DFT results

the gas-phase dissociation SiMe2(OtBu) → SiMe(OtBu) + CH3 / ωB97M-V//ωB97X-D3(BJ) (remark: not checked against measurements) / bond dissociation energy at 0 K 2.09 eV
gas-phase dissociation tBuNH2 → tBu + NH2, parent molecule: tert-butylamine / ωB97M-V//ωB97X-D3(BJ) (remark: not checked against measurements) / bond dissociation energy at 0 K 3.59 eV
gas-phase dissociation TeHEt → TeH + C2H5 / B2GP-PLYP-D3(BJ)//ωB97X-D3(BJ) (remark: not checked against measurements) / bond dissociation energy at 0 K 2.09 eV
loss of NCO from SiH$_2$(NCO) to give SiH$_2$ in the gas phase / CCSD(T)//ωB97X-D3(BJ) (remark: not checked against measurements) / bond dissociation energy at 0 K 3.96 eV
the gas-phase dissociation AsHEt → AsH + C2H5 / B2GP-PLYP-D3(BJ)//ωB97X-D3(BJ) (remark: not checked against measurements) / bond dissociation energy at 0 K 2.34 eV
gas-phase dissociation Al(allyl)3 → Al(allyl)2 + allyl / B2GP-PLYP-D3(BJ)//ωB97X-D3(BJ) (remark: not checked against measurements) / bond dissociation energy at 0 K 2.75 eV
vapor-phase Mn(CO) splitting into one manganese atom and CO / PBE0-D3(BJ)//ωB97X-D3(BJ) (remark: not checked against measurements) / bond dissociation energy at 0 K 0.02 eV
removal of one oxygen atom from an isolated TaO(NH$_2$) molecule to leave Ta(NH$_2$) / PBE0-D3(BJ)//ωB97X-D3(BJ) (remark: not checked against measurements) / bond dissociation energy at 0 K 7.90 eV